Q: What does HSE06+D3 give for NaAgCl2 [P4/mmm, no. 123]?
A: The volume is 20.8 Å³ per atom.